## monoclinic PtTeCl₂ [P2₁/m]
r2SCAN+rVV10 results
mean Bader basin volume (Pt): 21.7 Å³
mean Bader basin volume (Te): 23.7 Å³
mean Bader basin volume (Cl): 27.8 Å³